## PtSi2Zr in P21/m, no. 11, V(Pt)⁰ center, calculated in a cell of 32 atoms
r2SCAN results
mean radial shift ⟨Δr⟩ of the defect's first neighbours (negative if inward): -0.204 angstrom
greatest distance moved by any host atom: 0.231 angstrom

## ordered AlSb0.75P0.25 in P-43m, no. 215, V(Al)⁰ center, calculated in a cell of 32 atoms
PBEsol results
mean radial shift ⟨Δr⟩ of the defect's first neighbours (negative if inward): -0.254 angstrom
greatest distance moved by any host atom: 0.333 angstrom

## Mo3S5Se3Ti in Cm, no. 8, Se(S)⁰ center (site 2 of 5), calculated in a cell of 24 atoms
r2SCAN+D3(BJ) results
mean radial shift ⟨Δr⟩ of the defect's first neighbours (negative if inward): 0.039 angstrom
greatest distance moved by any host atom: 0.042 angstrom

## AlCuMo2Ru4 in R-3m, no. 166, V(Mo)⁰ center, calculated in a cell of 32 atoms
r2SCAN results
mean radial shift ⟨Δr⟩ of the defect's first neighbours (negative if inward): -0.016 angstrom
greatest distance moved by any host atom: 0.096 angstrom

## CGaMnTi in P-6m2, no. 187, V(Ti)⁰ center, calculated in a cell of 32 atoms
r2SCAN results
mean radial shift ⟨Δr⟩ of the defect's first neighbours (negative if inward): 0.009 angstrom
greatest distance moved by any host atom: 0.091 angstrom

## MgCuSi in P31m, neutral Si vacancy (next to 6 Cu and 3 Mg), 27-atom cell
r2SCAN results
mean radial shift ⟨Δr⟩ of the defect's first neighbours (negative if inward): -0.085 angstrom
greatest distance moved by any host atom: 0.547 angstrom

## AlO6Sr2Ti in Fm-3m, no. 225, V(Ti)⁰ center, calculated in a cell of 40 atoms
r2SCAN results
mean radial shift ⟨Δr⟩ of the defect's first neighbours (negative if inward): 0.098 angstrom
greatest distance moved by any host atom: 0.149 angstrom

## CuIn2S2Se2 in C2, no. 5, Se(Cu)⁰ center, calculated in a cell of 35 atoms
r2SCAN results
mean radial shift ⟨Δr⟩ of the defect's first neighbours (negative if inward): 0.176 angstrom
greatest distance moved by any host atom: 0.242 angstrom

## SnGe2Si4 in Imm2, neutral Sn vacancy (next to 4 Si), 28-atom cell
r2SCAN results
remark: doubtful: a label or description may not fit the structure that was computed
mean radial shift ⟨Δr⟩ of the defect's first neighbours (negative if inward): -0.823 angstrom

## As5B3Ga3N in P2, no. 3, V(As)⁰ center (site 1 of 3), calculated in a cell of 24 atoms
r2SCAN results
mean radial shift ⟨Δr⟩ of the defect's first neighbours (negative if inward): -0.620 angstrom
greatest distance moved by any host atom: 2.475 angstrom

## AlPd4Sr2Zn3 in P-4m2, no. 115, V(Pd)⁰ center (site 1 of 3), calculated in a cell of 30 atoms
r2SCAN results
mean radial shift ⟨Δr⟩ of the defect's first neighbours (negative if inward): -0.100 angstrom
greatest distance moved by any host atom: 0.144 angstrom

## scandium tantalate (ScTaO4) in P2/m, no. 10, V(Ta)⁰ center, calculated in a cell of 24 atoms
r2SCAN+D3(BJ) results
remark: doubtful: the cell, or its vacuum, may be too small for this result
mean radial shift ⟨Δr⟩ of the defect's first neighbours (negative if inward): 0.458 angstrom
greatest distance moved by any host atom: 1.123 angstrom